Within DFT (PBE), Ge4 Li4 Nb1 O20 Ta3 (space group Pm, no. 6) is found to have a mean Nb–neighbor distance (5 nearest neighbors) of 1.963 Å and a mean Ta–neighbor distance (5 nearest neighbors) of 1.969 Å.